amorphous SiO2 with 4.1 OH per nm², band of the O-H stretch of hydrogen-bonded OH bonded to Si (the higher in wavenumber of 2 such; one mode per cell) at the reacting site before the step O-H* + SiMe3(OEt) → O-SiMe2(OEt)* + CH4, 1.5 nm² cell
functional: r²SCAN+rVV10
remark: not checked against measurements; one small patch, and a learned potential made the glass
IR intensity per cell from the dynamic dipole normal to the surface: 12 km/mol

β-Si3N4(0001) surface terminated with 6.0 NH2 and 6.0 NH per nm², band of the Si-N stretch of NH2 bonded to Si (3 modes per cell) at the reacting site after the step N-H* + HfBr4 → N-HfBr3* + HBr, 1.5 nm² surface cell
functional: DFT (PBEsol)
remark: not checked against measurements; the product may have lower forms; less sure, as it couples to atoms that were held; rough, from few k-points
IR intensity per cell summed over both in-plane directions: 290 km/mol